First-principles data

crystal  symmetry  experiment  functional  modulus of elasticity in shear [GPa]  Young's modulus E [GPa]
AgScW$_2$O$_8$  P2/c, no. 13  -  r²SCAN  49  131
Ba$_{16}$RhZr$_3$Ti$_{12}$O$_{48}$  R3m, no. 160  -  r²SCAN  85  211
wurtzite-derived CdGeN$_2$  -  -  r²SCAN  76  196
ordered Sn$_{0.5}$Ge$_{0.5}$  F$\bar{4}$3m, no. 216  -  r²SCAN  36  89
CaF2-type CoSi$_2$  -  Young's modulus 160 GPa  r²SCAN  80  212
MgV$_4$O$_8$  P$\bar{1}$, no. 2  -  r2SCAN+U  61  154
Sc$_2$Cu$_3$Si  P6$_3$/mmc, no. 194  -  r²SCAN  76  189
Tb2(CN2)3  R-3c  -  r²SCAN  21  59
Y$_4$BeI$_5$  C2/m, no. 12  -  r2SCAN+rVV10  20  49
VMn2NiP2  Pmc21  -  r²SCAN  90  215
TaMoC  C2/m  -  r²SCAN  151  383
MoRu  Cmmm  -  r²SCAN  113  301
Cu3SiTe4  I-42m  -  r2SCAN+rVV10  22  59
ScMg2  Cmcm  -  r²SCAN  24  62
HfV$_2$O$_6$  Pbcn, no. 60  -  r2SCAN+U  99  260
FePd15Cu4  P4/mmm  -  r²SCAN  56  151
rutile TaO2  P42/mnm  -  r²SCAN  115  302
ordered Mg$_{0.5}$Hg$_{0.5}$Se$_{0.5}$S$_{0.5}$  P3m1, no. 156  -  r2SCAN+rVV10  15  42
Ta$_2$ReSeS$_5$  Cm, no. 8  -  r²SCAN  27  66
Li$_4$F$_3$  R$\bar{3}$m, no. 166  -  r²SCAN  26  66
CaRuO$_4$  P$\bar{1}$, no. 2  -  r²SCAN  40  105
Sr$_3$GeS$_4$  R3m, no. 160  -  r2SCAN+rVV10  25  63
Ti$_2$Ni$_3$Ir$_3$  P4mm, no. 99  -  r2SCAN+rVV10  142  361
Tl$_2$GeO$_3$  Cmc2$_1$, no. 36  -  r2SCAN+rVV10  18  44
Rb$_3$Nb(O$_2$)$_4$  I$\bar{4}$2m, no. 121  -  r²SCAN  16  41
Mg$_{11}$Mn$_2$O$_{13}$  Immm, no. 71  -  r2SCAN+U  120  290
Zn2SnSiP4  I-4  -  r²SCAN  50  125
Y$_2$Al$_3$  Fdd2, no. 43  -  r²SCAN  47  116
Sr3MgV12O32  C2/m  -  r2SCAN+U  37  93
PbZrO$_4$  P2/c, no. 13  -  r²SCAN  61  161
BaGa$_3$Sn  I4mm, no. 107  -  r²SCAN  23  60
fcc Hf  -  Hf (hcp, P63/mmc): shear modulus 56 GPa, Young's modulus 141 GPa  r²SCAN  49  128